## Ca2CdSb2 (calcium cadmium antimonide) (Pnma, #62), (110) slab, 7.7 Å thick film
GGA-PBEsol results
surface energy: 0.8 J/m2